Calculated properties

r²SCAN predicts that Ca2MgPtAl3Ge2 (Amm2) (remark: metallic, and in good metals electrons carry most of the heat) has a ratio of bulk to shear moduli (K/G) of 1.40, a compressional wave velocity of 5.56 km/s, a transverse acoustic velocity of 3.36 km/s, a Debye velocity of 3.72 km/s, a TD of 413 K and a minimum lattice thermal conductivity of 0.95 W/mK.